DFT results

crystal  symmetry  system  functional  remark  result
NiPS4  C2/m  nanosheet, 1 layer  rVV10  doubtful: differences from other cells or methods may come from unequal k-meshes, smearings or other settings  spin polarization around the Fermi energy 64.27 %
(11-20) CoCu3Al2 surface  R-3m  3.9 Å film  PBEsol  doubtful  spin polarization around the Fermi energy -43.01 %
C14 Laves phase TiFe2  -  molybdenum dopant on an iron site (MoFe) (site 2 of 2), 12.5% Mo  PBE  -  spin polarization around the Fermi energy -9.02 %; total magnetic moment per cell 8.607 Bohr magnetons; maximum local spin moment 1.601 Bohr magnetons
MnPd4Zn  P21/m  (010) surface, 4.1 Å film  LDA  not the ground state; doubtful  spin polarization around the Fermi energy -3.27 %
Fe  -  (001) surface slab, about 8 Å thick, with Ni for the outermost Fe  PBE  -  spin polarization around the Fermi energy -40.35 %; maximum local spin moment 2.454 Bohr magnetons
(110) Mn2NiAu surface  P4/mmm  8.3 Å film  PBEsol  doubtful  spin polarization around the Fermi energy -40.10 %
full-Heusler VCo2Sn  -  -  PBEsol  doubtful: the average over energy may be far from the value at the Fermi level itself, and can even change the other way  spin polarization around the Fermi energy 44.38 %
(010) RbCuBr3 surface  Pbcn  18.3 Å film  PBEsol  not the ground state  spin polarization around the Fermi energy -1.23 %; maximum local spin moment 0.397 Bohr magnetons
(111) L12 CuNi3 surface  -  6.0 Å film  PBEsol  -  spin polarization around the Fermi energy -65.43 %; maximum local spin moment 0.658 Bohr magnetons
MgCd2Co3O6  Cm  -  PBE  -  spin polarization around the Fermi energy -88.37 %; maximum local spin moment 2.421 Bohr magnetons
NiCu  -  (100) surface slab, about 8 Å thick ({111} on the underlying cubic axes), with Pd for the outermost Cu  PBEsol  -  spin polarization around the Fermi energy -63.92 %
(110) L10 NiFe surface  -  5.3 Å film  PBE  doubtful  spin polarization around the Fermi energy -64.75 %
(10-10) NiAs-type CrSb surface  -  10.4 Å film  r2SCAN  doubtful: a reported test of magnetic order or of stability may not show what is said of it  spin polarization around the Fermi energy 66.57 %
Fe2Co3Ni3  P-4m2  -  LDA  -  spin polarization around the Fermi energy -25.12 %; maximum local spin moment 2.568 Bohr magnetons
(110) CoAgAl2 surface  P4/mmm  8.1 Å film  PBEsol  doubtful  spin polarization around the Fermi energy -5.41 %
Fe2Ni2B3  C2/c  phosphorus dopant on a boron site (PB) (10-fold site), 16.7% P  LDA  -  spin polarization around the Fermi energy -17.79 %; total magnetic moment per cell 3.085 Bohr magnetons; maximum local spin moment 1.550 Bohr magnetons
Ti2Cl3Br3  Pm  -  PBE+D3(BJ)  doubtful  spin polarization around the Fermi energy 30.30 %
O3-NaTiO2  -  -  PBE  doubtful  spin polarization around the Fermi energy 13.93 %; maximum local spin moment 0.275 Bohr magnetons
Ce2O3  P-3m1  (0001) surface, 11.9 Å film  PBEsol  -  spin polarization around the Fermi energy 97.06 %; maximum local spin moment 0.913 Bohr magnetons
Fe5ZnO8  F-43m  neutral missing iron atom (VFe) (6-fold site), 28-atom cell  PBEsol  -  spin polarization around the Fermi energy -38.68 %; total magnetic moment per cell 15.91 Bohr magnetons; maximum local spin moment 3.655 Bohr magnetons
Heusler VNi2Sn  Fm-3m  -  PBE  -  spin polarization around the Fermi energy 31.50 %; maximum local spin moment 0.642 Bohr magnetons
Co2FeAl  Fm-3m  gallium dopant on an iron site (GaFe), 1 in 8  PBE  doubtful: the average over energy may be far from the value at the Fermi level itself, and can even change the other way  spin polarization around the Fermi energy 10.04 %
(110) TiCo surface  Pm-3m  10.4 Å film  PBEsol  doubtful  spin polarization around the Fermi energy 1.44 %
(111) L12 Fe3Pt surface  -  8.5 Å film  PBEsol  -  spin polarization around the Fermi energy -60.18 %; maximum local spin moment 2.782 Bohr magnetons